Mg₂AsP₇ (#1), uniaxial strain ∥ [001]: -2% by B3LYP -> calculated E_g (direct) 1.738 eV
Ca₃CoO (#221) by DFT (r2SCAN) -> electronic density of states near the Fermi level (within about 0.2 eV) 0.484 states/eV per atom, spin polarization ratio near the Fermi energy -0.01 %, stiffness matrix element C12 34.42 GPa, stiffness matrix element C44 37.19 GPa, largest on-site spin moment 1.758 μB
HfCoGe (#62), biaxial ε_∥ = -1.2%, (001) plane by DFT (r2SCAN) -> elastic strain energy 3.986 meV atom⁻¹, average in-plane normal stress (+ tensile, − compressive) -3.470 GPa
Mn3NbZn8 (P3m1), at 10 GPa by DFT (r2SCAN) -> unit-cell parameter a 4.851 angstrom, cell parameter along the c axis 7.895 angstrom, calculated density 8.059 g/cm3, ⟨d_NN⟩ 2.517 angstrom, shortest Mn–neighbor distance in the first coordination shell 2.768 angstrom, maximum distance from Mn to its first-shell neighbors 3.018 angstrom
SmAuO₃ (#221) by PBEsol+SOC -> largest on-site spin moment 5.305 μB, largest orbital moment magnitude on any atom 1.969 μB
In₂Cu₃SnSb₃ (#8), uniaxial strain ∥ [010]: -3% by DFT (r2SCAN) (remark: doubtful) -> electronic density of states near the Fermi level (within about 0.2 eV) 0.431 states/eV per atom
Ba3GeAlSn2 (Imm2) by hybrid DFT (HSE06) -> V/N 35.0 Å3/atom
Mg₄Ag₂Au₄InPb (#10) by PET-OMat-S (machine-learned potential) (remark: without LO-TO splitting) -> maximum zone-center phonon frequency (no LO-TO splitting) 237 1/cm
Ca3MgZn2N2P2 (Pm) by r2SCAN+D4 -> directionally averaged hole effective mass (harmonic mean) 0.304 m0
Co4N (Pm-3m), at 8 GPa by DFT (PBEsol) -> net magnetization 1.21 μ_B/atom
C4H5N3O2 (P1) by DSH -> calculated E_g (direct) 5.127 eV
FePt₂ (#141) by OFR2 (remark: not the ground state) -> electronic density of states near the Fermi level (within about 0.4 eV) 0.884 states/eV per atom, largest on-site spin moment 3.158 μB
Ge₄SO₇ (#146) by MACE-MPA-0 (machine-learned potential) (remark: without LO-TO splitting) -> maximum zone-center phonon frequency (no LO-TO splitting) 634 1/cm
Ag₂Ga₃Sn (#12) by optB88-vdW -> V/N 20.5 Å3/atom
Nb₂S₃Te, atomically thin sheet by DFT (r2SCAN) -> electronic density of states near the Fermi level (within about 0.2 eV) 0.756 states/eV per atom
Pb₃O₄ (#55), uniaxial strain ∥ [100]: -0.5% by DFT (PBEsol) -> calculated bandgap energy 0.91 eV [observed: unstrained Pb3O4 (red lead, P42/mbc): band gap 2.14 eV]